Simulation summary

[r2SCAN+D3(BJ)] Zr₂O₂TeS (No. 74) (remark: doubtful: the cell and its end members may not have kept one structure): mixing enthalpy with respect to P4/nmm ZrOTe and P4/nmm ZrOS = 52.63 meV/atom
[DFT (r2SCAN)] titanium molybdenum carbide (Ti₂MoC₃) (No. 62), (001)-oriented surface, film thickness 13.7 Å: WF = 4.1 eV
[hybrid DFT (HSE06)] Pd₂Au₆Al intermetallic (No. 12) (remark: doubtful: it includes the strain energy of another functional's geometry): formation energy = -0.3 eV per atom
[MACE-MPA-0 (machine-learned potential)] magnesium gallium tin oxide (Mg₃Ga₂SnO₈) (No. 8), neutral missing Ga atom (site 2 of 2), pure-element reservoirs, 28-atom supercell: defect formation enthalpy ΔH_f = 8.4 eV